DFT results

Compound & Space group & Theory & Magnetic moment per atom [Bohr magnetons per atom] \\
\hline
In$_4$C$_3$ & I$\bar{4}$3d & r2SCAN & 0.00 \\